| crystal | symmetry | theory | bulk modulus [GPa] |
|---|---|---|---|
| Mg2LaZnP3 | P63/mmc | BEEF-vdW | 63 |
| CdZn₃Hg₂S₅Se | Cm, monoclinic | PBEsol | 66 |
| MgCu₂GeTe₄ | I-42m, tetragonal | vdW-DF-cx | 50 |
| GaNbO₄ | P2/c, monoclinic | vdW-DF2 | 175 |
| PdAu₇ | Fm-3m, cubic | MACE-MPA-0 (machine-learned potential) | 140 |
| NaBaLaBr₆ | P3, trigonal | HSE06 | 29 |
| PtAuAl₂ | Fm-3m, cubic | PBEsol | 171 |
| Ti₃Ge₄Si₂ | C222, orthorhombic | PET-MAD-S 1.6 (machine-learned potential) | 115 |